| compound | case | functional | remark | log10 of the equilibrium fractional coverage of the molecular (non-dissociated) precursor state at 250 °C, ignoring its reactions |
|---|---|---|---|---|
| TiN (100), bare | dimethylbis(methylcyclopentadienyl)hafnium adsorbed, 1.78 nm² cell, gas at 10 Pa | transition-state theory on r2SCAN+rVV10 | not checked against measurements | -3.2 |
| a-SiO2 (4.1 OH/nm²) | H2 adsorbed on a full inhibitor layer of octylphosphonic acid (bound by OctPO3H2 + OH* → PC8H18O3* + H2O; 4.1 per nm²), 1.45 nm² cell, gas at 10 Pa | transition-state theory on ωB97M-V//r2SCAN+rVV10 | r2SCAN+rVV10 missed its lab check on layers' densities and losses; one patch of a glass that a learned potential made; the reference surface relaxed to a lower form; the slab has a lower form | -8.3 |
| bare W(110) | HfCl4 adsorbed on a full inhibitor layer of benzenethiol (bound by PhSH → C6H5S* + ½ H2; 2.0 per nm²), 1.48 nm² cell, gas at 10 Pa | transition-state theory on optB88-vdW//r2SCAN+rVV10 | not checked against measurements; with estimated vibrations | -7.3 |
| amorphous HfO2 with 6.7 OH per nm² | H2O adsorbed on a full inhibitor layer of pivalic acid (bound by tBuCOOH + OH* → C5H9O2* + H2O; 3.3 per nm²), 1.19 nm² cell, gas at 10 Pa | transition-state theory on HSE06-D3(BJ)//r2SCAN+rVV10 | r2SCAN+rVV10 missed its lab check on layers' densities and losses; includes a rearrangement of the surface; one patch of a glass that a learned potential made | -4.7 |